Cd1 Ir8 La16 Ni7 O48 (P-1)
functional: r²SCAN+U
remark: the magnetic order is undecided
maximum local magnetic moment: 1.68 μ_B
saturation magnetization: 0.00 T
energy advantage of parallel spin alignment over the best alternative arrangement: -7 meV per magnetic atom